Calculated properties

tetragonal gallium molybdenum oxide (GaMoO4) (I41md), (100) surface plane, O termination above GaMoO2; r2SCAN+U; filled surface states above valence top: 0.73 eV; tensile surface stress averaged over directions: 2.6 N/m
monoclinic calcium tantalum oxide (CaTa2O6) (C2/m), (10-1) surface plane, O termination above O and TaO; r²SCAN; filled surface states above valence top: 0.60 eV; tensile surface stress averaged over directions: 1.9 N/m
monoclinic rubidium manganese oxide (Rb2Mn3O4) (C2/c), (20-1) surface plane, O termination above MnO; r2SCAN+U; filled surface states above valence top: 0.14 eV; empty surface states below conduction bottom: 0.24 eV; tensile surface stress averaged over directions: 0.5 N/m
(011)-oriented monoclinic SrMnSe2O6 surface (P21/c), O termination above Mn; r2SCAN+U; filled surface states above valence top: 0.20 eV; tensile surface stress averaged over directions: 0.1 N/m
SrLaMgTaO6 (Pc), (010) surface, ending in O over O and La; r²SCAN; filled surface states above valence top: 0.89 eV; tensile surface stress averaged over directions: 0.6 N/m
(110)-oriented tetragonal NiSb2O6 surface (P42/mnm), 3 O termination above Ni2Sb4O6; r2SCAN+U; filled surface states above valence top: 1.22 eV; tensile surface stress averaged over directions: 0.6 N/m
GaP2O6F (C2/c), (021) surface, ending in O over PO2F; r²SCAN; filled surface states above valence top: 2.07 eV; tensile surface stress averaged over directions: 1.0 N/m
Ca3WO6 (P21/c), (10-1) surface, ending in O over O, O and Ca; r²SCAN; filled surface states above valence top: 1.03 eV; tensile surface stress averaged over directions: 2.6 N/m
(01-12)-oriented rhombohedral SrGeF6 surface (R-3), F termination above 2 F; r²SCAN; filled surface states above valence top: 0.30 eV; tensile surface stress averaged over directions: 0.2 N/m
(3-2-12)-oriented rhombohedral Sr6CaZrB6O18 surface (R-3), O termination above O; r²SCAN; filled surface states above valence top: 0.37 eV; empty surface states below conduction bottom: 0.12 eV; tensile surface stress averaged over directions: 0.3 N/m
(310)-oriented cubic Ca3PI3 surface (I4132), half a plane of I termination above Ca; r2SCAN+rVV10; filled surface states above valence top: 0.25 eV; tensile surface stress averaged over directions: 0.3 N/m
ScGaO3 (P63cm), (10-10) surface, ending in O over ScGaO, O and ScGaO3; r²SCAN; filled surface states above valence top: 0.18 eV; tensile surface stress averaged over directions: 1.6 N/m